Pt6SnTi (space group P4/mmm, tetragonal)
functional: HSE
average DOS within approximately ±0.4 eV of the Fermi level: 0.264 states/eV per atom

Bi2InSe4I (space group C2/m), neutral Se-on-Bi antisite, 24-atom cell, from the pure elements
functional: r2SCAN+SOC
remark: doubtful: it includes the strain energy of another functional's geometry
E_form: 2.1 eV

Ga2Ir2LaSr (space group P-3m1, trigonal), (11-20) facet, film thickness 4.3 Å
functional: HSE
computed band-gap energy: 0.0 eV

MgZnIn4O8 (space group R3m)
functional: MACE-MPA-0 (machine-learned potential)
formation enthalpy: -1.8 eV atom⁻¹

AlPd2Sc4 (space group R-3m, rhombohedral), (0001) facet, film thickness 7.3 Å
functional: r²SCAN
average DOS within approximately ±0.2 eV of the Fermi level: 0.767 states/eV per atom

CaC2-type cerium dicarbide, (1 1 0) facet, film thickness 13.1 Å
functional: HSE
average DOS within approximately ±0.2 eV of the Fermi level: 0.576 states/eV per atom

Ga4Al4As7Sb (space group Cm), In substituting for Al (site 4 of 4), 1 in 8
functional: r2SCAN+rVV10
substitutional energy: 0.6 eV

Rh7V3, (100) film, ≈13-Å-thick layer, film plane {110} in the underlying cubic frame
functional: r²SCAN
average DOS within approximately ±0.2 eV of the Fermi level: 0.846 states/eV per atom

Hf3PdNi2Al3 (space group P-62m), (10-10) surface, 18.0 Å film
functional: HSE12
computed band-gap energy: 0.0 eV

Hf6In2S (space group Fm-3m, cubic), (1 1 1) facet, film thickness 10.5 Å
functional: HSE
computed band-gap energy: 0.0 eV

Bi2Mg4N (space group I4/mmm, tetragonal), (1 0 0) facet, film thickness 6.5 Å
functional: r²SCAN
E_surf: 0.7 J/m^2

NiPt2Si3Ti3 (space group Imm2, orthorhombic), neutral V(Pt), 36 atoms per supercell, pure elements as reference
functional: GGA-PBEsol
E_form: 3.2 eV

AgAuCs6O2 (space group P-6m2, hexagonal)
functional: HLE17
conduction-band effective mass: 0.67 m₀

Mg5Au6Ga (space group C2/m)
functional: mBEEF
remark: doubtful
average DOS within approximately ±0.4 eV of the Fermi level: 0.315 states/eV per atom

O2SSr (space group Aea2, orthorhombic)
functional: GGA-PBEsol
static relative permittivity: 9

ordered Sr0.5Ca0.5ZrO3 (space group I-42m, tetragonal)
functional: rigid-ion Morse (force field)
volume: 14 A^3/atom

Co6FeMn5 (space group Cmmm, orthorhombic), (0 1 0) facet, film thickness 11.9 Å
functional: HISS
net magnetic moment μ: 2.7 μB/atom

HfPtS6Sn, Al(Pt) in a sheet, substitution level 1/4
functional: r²SCAN
cell length a: 6.208 Å
thickness excluding van der Waals radii: 2.894 Å
mean distance between the dopant and its 6 nearest neighbours: 2.441 Å
per-atom area change ΔA/A0: -0.787 %

dysprosium orthoaluminate perovskite, (0 0 1) facet, film thickness 5.2 Å
functional: PBEsol+SOC
E_surf: 1.4 J/m^2

Ag3Pt (space group C2/m, monoclinic), (0 1 0) facet, film thickness 8.5 Å
functional: HSE
remark: doubtful: it includes the strain energy of another functional's geometry
E_surf: 1.1 J/m^2

Al3N7Sc4 (space group R3m, rhombohedral)
functional: r2SCAN+D3(BJ)
static relative permittivity: 33

GaNZr2 (space group R3m, rhombohedral), (11-20) facet, film thickness 9.7 Å
functional: GGA-PBEsol
E_surf: 1.9 J/m^2

La4BiAs2Te (space group P2/m), neutral Bi-on-Te antisite, 32-atom cell
functional: BEEF-vdW
average DOS within approximately ±0.4 eV of the Fermi level: 0.353 states/eV per atom

alpha-divanadium pentoxide
functional: rVV10
conduction-band effective mass: 2.73 m₀